DFT (r2SCAN) gives Al on Ga's site next to interstitial F in InGaZnO4 (P2/m) (with its cations ordered, net spin 2 μB at charge +1 and 1 μB at charge 0) (remark: the same atoms are lower as another defect; one charge would lose its carrier to a band; this method missed its lab check) a transition level above valence band (+1/0) of -0.22 eV and a transition level below conduction band (+1/0) of 2.01 eV.
hybrid DFT (HSE06) gives W(Zn) in cubic Zn4SeS3 (P-43m) (atomically ordered alloy) (remark: spin-orbit coupling matters here, and is left out; less sure for a partly filled d or f shell; a charge may not be stable; the host's gap may be too narrow) a transition level above valence band (0/-1) of 2.96 eV and a transition level below conduction band (0/-1) of 0.08 eV.
r²SCAN+rVV10 with HSE06 band edges gives Br(Te) in 2H-MoTe2 (remark: this method missed its lab check) a transition level above valence band (+1/0) of 1.00 eV and a transition level below conduction band (+1/0) of 0.18 eV.
hybrid DFT (HSE06) gives Fe(i) in zeta-Nb2O5 (remark: a lower state may be missing; less sure for a partly filled d or f shell; an unsure finite-size correction; the carriers may be the host's own; a charge may not be stable; the host's gap is unsure; this method missed its lab check) a transition level above valence band (+6/+3) of 0.71 eV and a transition level below conduction band (+6/+3) of 3.37 eV.
hybrid DFT (HSE06) gives As(i) in cubic MgZn3Se4 (P-43m) (atomically ordered alloy) (remark: a lower state may be missing; the host's gap may be too narrow; this method missed its lab check) a transition level above valence band (+1/-1) of 1.76 eV and a transition level below conduction band (+1/-1) of 0.88 eV.
DFT (r2SCAN) predicts that the V(Ge)-F(i) associate in diamond-cubic Ge (Fd-3m) (lowest formation energy configuration for each q) (remark: the spin is unsure) has a transition level above valence band (0/-1) of 0.14 eV, a pressure coefficient of the transition level's height above the valence band (0/-1) of 7 meV/GPa and a pressure coefficient of the transition level's depth below the conduction band (0/-1) of 39 meV/GPa.
hybrid DFT (HSE06) gives CH on Se's site in free-standing monolayer PdSe2 (pentagonal) (remark: a charge is only barely stable; such values missed their lab check) a transition level above valence band (+1/0) of 0.14 eV, a transition level below conduction band (+1/0) of 2.07 eV and a transition level relative to the vacuum level (+1/0) of -5.83 eV.
DFT (r2SCAN) gives the P(Si)-V(Si) associate in zincblende SiGe (ordered alloy, total magnetic moment 1 μB for q = -2 and 0 μB for q = -3) (remark: the same atoms are lower as another defect; one charge would lose its carrier to a band; this method missed its lab check) a transition level above valence band (-2/-3) of 0.87 eV and a transition level below conduction band (-2/-3) of -0.10 eV.
hybrid DFT (HSE06) gives Os(Ga) in beta-Ga2O3 (C2/m) (6-fold O-coordinated Ga site, mean distance 2.00 Å, total magnetic moment 3 μB for q = +2 and 2 μB for q = +1) a transition level above valence band (+2/+1) of 1.88 eV and a transition level below conduction band (+2/+1) of 2.33 eV.
DFT (r2SCAN) predicts that a vacancy of O in MgO (Fm-3m) (net spin 1 μB at charge +1 and 0 μB at charge 0) (remark: this method missed its lab check) has a transition level above valence band (+1/0) of 3.09 eV and a transition level below conduction band (+1/0) of 2.60 eV.
HISS gives Bi(Y) in cubic Y2O3 (Ia-3) (Y sublattice position coordinated by 6 O atoms, mean separation 2.28 Å, total spin magnetization 1 μB (charge state -1), 0 μB (charge state -2), metastable state of the -1 defect) (remark: one charge is never the lowest (negative U); this method missed its lab check) a transition level above valence band (-1/-2) of 5.02 eV and a transition level below conduction band (-1/-2) of 1.40 eV.
DFT (r2SCAN) predicts that the N(O)-Ta(Zr) associate in monoclinic ZrO2 (P21/c) (lowest formation energy configuration for each q) (remark: the pair may not be bound; its two charges lie on unlike sites or axes; not checked against measurements) has a transition level above valence band (+3/0) of 0.81 eV, a pressure coefficient of the transition level's height above the valence band (+3/0) of -4 meV/GPa and a pressure coefficient of the transition level's depth below the conduction band (+3/0) of 4 meV/GPa.
hybrid DFT (HSE06) gives N(B) in zincblende BN (total spin moment of 0 μB in the 0 charge state and 1 μB in the -1 charge state) a transition level above valence band (0/-1) of 4.79 eV and a transition level below conduction band (0/-1) of 0.99 eV.
DD-r²SCAN gives the Zr(La)-H(i) associate in hexagonal La2O3 (lowest formation energy configuration for each q) (remark: not checked against measurements) a transition level above valence band (+2/0) of 3.79 eV, a pressure coefficient of the transition level's height above the valence band (+2/0) of -4 meV/GPa and a pressure coefficient of the transition level's depth below the conduction band (+2/0) of 7 meV/GPa.
DD-RSH-CAM predicts that Ti(i) in zincblende ZnS (F-43m) (remark: a lower state may be missing; less sure for a partly filled d or f shell; a charge may not be stable; this method missed its lab check) has a transition level above valence band (+4/+3) of 0.13 eV and a transition level below conduction band (+4/+3) of 3.97 eV.
DFT (r2SCAN) predicts that the Ti(Si)-H(i) associate in beta-Si3N4 (P63/m) (total spin moment of 0 μB in the +1 charge state and 1 μB in the 0 charge state, with a metastable structure in the 0 charge state) (remark: this method missed its lab check) has a transition level above valence band (+1/0) of 2.43 eV and a transition level below conduction band (+1/0) of 2.56 eV.